Calculated properties

r2SCAN run on LiAl2NbN4 (P21) finished: ρ = 3.84 g/cm³, energy relative to competing phases = 54 meV/atom, E_coh per atom = 5.63 eV/atom
r2SCAN run on Sr2Ta5Fe4Co2Sb5S2 (I-4m2, no. 119) finished: ρ = 9.43 g/cm³, E_coh per atom = 4.97 eV/atom, density of states at the Fermi energy = 0.024 per eV per atom
r2SCAN+rVV10 run on In4As3P (Pmm2, no. 25) finished: ρ = 5.41 g/cm³, energy relative to competing phases = 2 meV/atom, E_coh per atom = 3.27 eV/atom
r2SCAN run on chromium disilicide (CrSi2) (I4/mmm, no. 139) finished: ρ = 5.16 g/cm³, energy relative to competing phases = -123 meV/atom, E_coh per atom = 4.54 eV/atom, density of states at the Fermi energy = 0.05 per eV per atom; vs measured: CrSi2 (P6222): density = 4.98 g/cm³ (300 K)
r2SCAN run on Li2Si (R-3m) finished: ρ = 1.38 g/cm³, energy relative to competing phases = 37 meV/atom, E_coh per atom = 2.84 eV/atom, density of states at the Fermi energy = 0.17 per eV per atom; vs measured: Li2Si (C2/m): density = 1.364 g/cm³
r2SCAN run on silver aluminium selenide (AgAlSe2) (P212121, no. 19) finished: ρ = 4.90 g/cm³, energy relative to competing phases = 13 meV/atom, E_coh per atom = 3.61 eV/atom; vs measured: AgAlSe2 (chalcopyrite, I-42d): density = 5.07 g/cm³ (X-ray)
r2SCAN run on Li2B3C13 (P-6m2) finished: ρ = 1.97 g/cm³, E_coh per atom = 6.77 eV/atom, density of states at the Fermi energy = 0.128 per eV per atom
r2SCAN+rVV10 run on CsNdO2 (P63/mmc, no. 194) finished: ρ = 6.44 g/cm³, energy relative to competing phases = -80 meV/atom; vs measured: CsNdO2 (β-RbScO2 type, P-6m2): density = 6.28 g/cm³ (powder)
r2SCAN+rVV10 run on Sb2Se2S (Pnma, no. 62) finished: ρ = 5.46 g/cm³, E_coh per atom = 3.11 eV/atom
r2SCAN+D4 run on 2H-tantalum ditelluride finished: ρ = 8.60 g/cm³, energy relative to competing phases = 20 meV/atom; vs measured: TaTe2 (phase not stated): density = 9.4 g/cm³ (monoclinic)
r2SCAN+rVV10 run on Ti2AsSe (P63/mmc, no. 194) finished: ρ = 5.89 g/cm³, energy relative to competing phases = 48 meV/atom, E_coh per atom = 5.04 eV/atom, density of states at the Fermi energy = 0.56 per eV per atom
r2SCAN+U run on vanadyl arsenate (VO(AsO4)) (P4/n, no. 85) finished: ρ = 3.97 g/cm³, energy relative to competing phases = 11 meV/atom